Computed values

Ti5N6 (Cmcm) / r2SCAN / net spin moment: 0.0 Bohr magnetons per atom
PtZn3 (P63/mmc) / r2SCAN / net spin moment: 0.0 Bohr magnetons per atom
Cs2NaFe2Co10As36 (P-3) / r2SCAN (remark: the magnetic order is undecided) / net spin moment: 0.0 Bohr magnetons per atom
Ta4Mo3Os (Pmmm) / r2SCAN / net spin moment: 0.0 Bohr magnetons per atom
Y6Mg3O2N2Se6F2 (P-1) / r2SCAN+rVV10 / net spin moment: 0.0 Bohr magnetons per atom
Ge5O(AsO4)6 (R-3c) / r2SCAN+rVV10 / net spin moment: 0.0 Bohr magnetons per atom
TaNb2Pb (P4/nmm) / r2SCAN / net spin moment: 0.0 Bohr magnetons per atom
Ra2PbO4 (I4/mmm) / HSE06 / net spin moment: 0.0 Bohr magnetons per atom
SnSb2 (R-3m) / rev-vdW-DF2 / net spin moment: 0.0 Bohr magnetons per atom
LaY2CoNiZnSi5S (Pmmn) / r2SCAN / net spin moment: 0.0 Bohr magnetons per atom
hexagonal close-packed platinum / r2SCAN / net spin moment: 0.0 Bohr magnetons per atom
A15 Zr3Au / r2SCAN / net spin moment: 0.0 Bohr magnetons per atom